Simulation summary

silicon (Si) in Fd-3m, No. 227, Bi_Si at the perfect screw dislocation, Burgers vector 1/2⟨110⟩, line along ⟨110⟩, core structure: glide set, reconstructed with a double period, one defect per 15.4 Å of line
functional: HSE06 on r²SCAN geometries
remark: the same calculation in r2SCAN missed its lab check
E_b to the dislocation (q = +1, E_b > 0 attractive): 0.39 eV

aluminum nitride (AlN) in P6_3mc, No. 186, Ti substituting for Al at an undissociated basal screw dislocation, Burgers vector 1/3⟨11-20⟩, line along ⟨11-20⟩, core structure: shuffle set, in the middle of a six-membered ring, one defect per 12.4 Å of line
functional: HSE06 on r²SCAN geometries
remark: the same calculation in r2SCAN missed its lab check in Si
defect–dislocation binding energy at E_F = E_V + 0.27 eV, positive for attraction: 0.65 eV
defect–dislocation binding energy at E_F = E_V + 5.28 eV, positive for attraction: 1.88 eV

tantalum (Ta) in Im-3m, No. 229, substitutional Nb on the Ta site at the 1/2⟨111⟩ edge dislocation, Burgers vector b = 1/2⟨111⟩, ξ = ⟨112⟩, glide on (110), linear defect density of 1 per 8.0 Å
functional: RPBE on PBEsol geometries
remark: the same calculation in r2SCAN missed its lab check
dislocation binding energy E_b (E_b > 0 means attraction): 0.06 eV

SiC in P63mc, As on Si's site at the threading edge (a-type) dislocation, 4H polytype, Burgers vector 1/3⟨11-20⟩, line along [0001], glide plane (1-100), lowest core structure found, one defect per 10.1 Å of line
functional: r²SCAN
remark: this method missed its lab check in Si; may not be converged with the cell's size; a better reconstructed core would probably bind less
defect–dislocation binding energy at midgap E_F, q = 0 at the core and q = +1 in the bulk, positive for attraction: 1.74 eV
E_b to the dislocation (q = +1, E_b > 0 attractive): 1.25 eV